compound, system, functional, remark, ⟨εs⟩, static k-value in the a direction, static εr along b, static dielectric tensor component εcc
"(Sc, W) co-doped anatase TiO2 (2 Sc_Ti + 1 W_Ti in 16 f.u.)", "lowest-energy configuration found, relaxed to zero stress, space group P-4m2, parent anatase axes with a ≤ b, single domain at 0 K and constant strain", r2SCAN+rVV10 with PBEsol's Born charges and ε∞, this method missed its lab check; a very soft mode makes the permittivity uncertain along one axis; functionals give different space groups, 123, 173, 173, 23.4